DFT results

adsorbed Ti(CH₃NCH₂) on the Al-terminated γ-TiAl(110) surface; rev-vdW-DF2; Ti-N bond length of the adsorbed species 2.07 angstrom; longest intra-adsorbate C-N bond length 1.46 angstrom
Ti(NH3)Cp2 adsorbed on N/Ti-terminated TiN(100); rev-vdW-DF2; Ti-N bond length of the adsorbed species 2.28 angstrom
Ti(CH₃NCH₂)(ads) on Ti₅Si₃(0001) with Si/Ti termination; rev-vdW-DF2; Ti-N bond length of the adsorbed species 2.12 angstrom; longest intra-adsorbate C-N bond length 1.47 angstrom